Simulation summary

Task: estimate the PET-OMat-S+D3(BJ) (machine-learned potential) result for Ga₅Al₃TeSe₇ (space group P3m1).
Answer: volume 25.2 Å3/atom

Task: estimate the LDA result for Pt4Co4Ga (space group I4/mmm).
Answer: volume 12.7 Å3/atom